At the ωB97X-D3(BJ) level, gaseous Mg(SMe)2⁻ (doublet, anion of: bis(methanethiolato)magnesium) shows a minimum Mg–S distance between central atom and ligand of 2.381 Å, a longest center-to-ligand Mg–S distance of 2.387 Å and a S-Mg-S bond angle of 112 °.